Computed values

compound & space group & system & method & remark & result \\
\hline
Ge$_2$TeSe & R3m & F-on-Se substitution & r²SCAN+rVV10 with HSE06 band edges & - & number of unpaired electrons in the +1 charge state 0.00; number of unpaired electrons in the 0 charge state 1; number of unpaired electrons in the -1 charge state 0.00 \\
β-La$_2$WO$_6$ & P2$_1$2$_1$2$_1$ & La vacancy defect, Wyckoff position 4a (0.24, 0.05, 0.17) & r²SCAN with HSE06 band edges & further charges may be stable & number of unpaired electrons in the +3 charge state 0.00; number of unpaired electrons in the +2 charge state 1; number of unpaired electrons in the +1 charge state 2; number of unpaired electrons in the 0 charge state 1; number of unpaired electrons in the -3 charge state 0.00 \\
discandium trisulfide & P$\bar{1}$ & P-on-S substitution, Wyckoff site 2i, x = 0.01, y = 0.71, z = 0.88 & r²SCAN with HSE06 band edges & - & number of unpaired electrons in the +1 charge state 0.00; number of unpaired electrons in the 0 charge state 1; number of unpaired electrons in the -1 charge state 0.00 \\
BaSr3F8 & Pm-3m & interstitial F & r²SCAN with HSE06 band edges & - & number of unpaired electrons in the 0 charge state 1; number of unpaired electrons in the -1 charge state 0.00 \\